Calculated properties

Task: estimate the r²SCAN+rVV10 shifted to the HSE06 gap result for Br5Na2Sc (Cmcm, orthorhombic).
Answer: a-axis refractive index at 589 nm 1.78, refractive index along the b axis at 589 nm 1.82 and RI at 589 nm (along c) 1.84

Task: estimate the r²SCAN+rVV10 shifted to the HSE06 gap result for C15H19NO2S (P-1).
Answer: n(589 nm) at 16° from the a axis 1.64, n (λ = 589 nm, E at 5° to c) 1.84 and RI at 589 nm (vibration direction 35° from b) 1.93

Q: What does r²SCAN shifted to the HSE06 gap+SOC give for AcNaPb2S4 (I4/mmm, tetragonal)?
A: The ordinary-ray index of refraction at a wavelength of 589 nm is 3.50 and the RI at 589 nm (along c) is 3.60.

Q: What does r²SCAN+rVV10 shifted to the HSE06 gap give for RbSe3YZn (Cmcm, orthorhombic)?
A: The a-axis refractive index at 589 nm is 2.47, the refractive index along the b axis at 589 nm is 2.32 and the RI at 589 nm (along c) is 2.48.

Task: estimate the r²SCAN+U shifted to the HSE06 gap result for CaLaMo2O8 (I-4, tetragonal).
Answer: ordinary-ray index of refraction at a wavelength of 589 nm 2.16 and RI at 589 nm (along c) 1.98

Q: What does r²SCAN+U shifted to the HSE06 gap give for CoMoO3(SeO3)·H2O (P-1, triclinic)?
A: The n(589 nm) at 45° from the a axis is 2.01, the n (λ = 589 nm, E at 51° to c) is 2.18 and the RI at 589 nm (vibration direction 40° from b) is 2.27.

Task: estimate the r²SCAN shifted to the HSE06 gap result for BaLa7Mg5Nb3O24 (Cm, monoclinic).
Answer: n (λ = 589 nm, E at 43° to c) 2.12, refractive index along the b axis at 589 nm 2.13 and n(589 nm) at 32° from the a axis 2.17

Task: estimate the r²SCAN shifted to the HSE06 gap result for Ba2O3Pd (Immm, orthorhombic).
Answer: a-axis refractive index at 589 nm 2.13, refractive index along the b axis at 589 nm 2.37 and RI at 589 nm (along c) 2.41

Task: estimate the r²SCAN shifted to the HSE06 gap result for CuNaS3U (Cmcm, orthorhombic).
Answer: a-axis refractive index at 589 nm 2.74, refractive index along the b axis at 589 nm 2.28 and RI at 589 nm (along c) 2.80

Task: estimate the r²SCAN+U shifted to the HSE06 gap result for Ca2NiAsO6 (P21/m).
Answer: refractive index along the b axis at 589 nm 1.26, n(589 nm) at 41° from the a axis 2.02 and n (λ = 589 nm, E at 38° to c) 2.20

Q: What does r²SCAN shifted to the HSE06 gap give for MgNaO6WY (P2_1, monoclinic)?
A: The index of refraction at 589 nm almost perpendicular to the ab-plane is 2.03, the n(589 nm) at 6° from the a axis is 2.07 and the refractive index along the b axis at 589 nm is 2.08.

Q: What does r²SCAN shifted to the HSE06 gap give for Li2S3Sn (C2/c, monoclinic)?
A: The refractive index at 589 nm normal to the ab plane is 2.60, the refractive index along the b axis at 589 nm is 2.66 and the a-axis refractive index at 589 nm is 2.66.

Q: What does r²SCAN+rVV10 shifted to the HSE06 gap give for Na2Pb3PuS6 (C2/m)?
A: The a-axis refractive index at 589 nm is 2.87, the refractive index at 589 nm normal to the ab plane is 3.08 and the refractive index along the b axis at 589 nm is 3.07.

Q: What does r²SCAN+rVV10 shifted to the HSE06 gap give for Cl6NaSnTb (P-31c, trigonal)?
A: The ordinary-ray index of refraction at a wavelength of 589 nm is 1.96 and the RI at 589 nm (along c) is 1.94.

Task: estimate the r²SCAN+rVV10 shifted to the HSE06 gap result for KNbCl6 (C2/c).
Answer: refractive index at 589 nm normal to the ab plane 2.17, refractive index along the b axis at 589 nm 2.18 and a-axis refractive index at 589 nm 2.21

Q: What does r²SCAN+U shifted to the HSE06 gap give for FeMn3O16P4 (Cm, monoclinic)?
A: The RI at 589 nm (along c) is 1.87, the refractive index along the b axis at 589 nm is 1.97 and the a-axis refractive index at 589 nm is 1.99.

Task: estimate the r²SCAN shifted to the HSE06 gap result for NaLi2NpS4 (I-4m2).
Answer: ordinary-ray index of refraction at a wavelength of 589 nm 3.07 and RI at 589 nm (along c) 3.30

Q: What does r²SCAN shifted to the HSE06 gap give for AlF6InTl2 (R-3, rhombohedral)?
A: The ordinary-ray index of refraction at a wavelength of 589 nm is 1.90 and the RI at 589 nm (along c) is 2.05.

Q: What does r²SCAN+rVV10 shifted to the HSE06 gap give for Cs4Y3ScSe8 (R-3m)?
A: The ordinary-ray index of refraction at a wavelength of 589 nm is 2.50 and the RI at 589 nm (along c) is 2.40.

Task: estimate the r²SCAN+rVV10 shifted to the HSE06 gap result for Al3Cl12Ho (P3_112, trigonal).
Answer: ordinary-ray index of refraction at a wavelength of 589 nm 1.65 and RI at 589 nm (along c) 1.64

Q: What does r²SCAN+rVV10 shifted to the HSE06 gap give for Cs2BaPaSe4 (P2/m)?
A: The n (λ = 589 nm, E at 36° to c) is 2.13, the refractive index along the b axis at 589 nm is 2.21 and the n(589 nm) at 19° from the a axis is 2.26.

Task: estimate the r²SCAN shifted to the HSE06 gap result for AcGaNpO6 (P312).
Answer: ordinary-ray index of refraction at a wavelength of 589 nm 2.09 and RI at 589 nm (along c) 2.01

Task: estimate the r²SCAN+rVV10 shifted to the HSE06 gap result for C20H28N6O6S2 (P-1, triclinic).
Answer: RI at 589 nm (vibration direction 16° from b) 1.60, n(589 nm) at 41° from the a axis 1.79 and n (λ = 589 nm, E at 25° to c) 1.93

Task: estimate the r²SCAN+rVV10 shifted to the HSE06 gap result for AsSr (P-6m2, hexagonal).
Answer: ordinary-ray index of refraction at a wavelength of 589 nm 2.70 and RI at 589 nm (along c) 5.63